amorphous InGaZnO4 (cooled at 3 K/ps), O atom (bonded to 2 In, 1 Ga and 1 Zn; 2.87 Å from the defect) (the lower in shift of 2 such) at an O vacancy holding one H (charge +1; as H on metal; the missing O was bonded to 2 In and 1 Ga; nearest metals Ga at 1.9 Å, In at 2.0 Å, In at 2.4 Å, Ga at 3.3 Å and Zn at 3.4 Å) by r2SCAN (remark: not checked against measurements; a learned potential made the glass; without the cell's charged background, about 0.2 eV higher per unit of positive charge; with the core hole its sign may differ) -> O 1s binding energy shift in the initial-state approximation, relative to the O mean in the pristine film 0.19 eV, initial-state O 1s core-level binding energy shift relative to the same atom in the defect-free structure 0.01 eV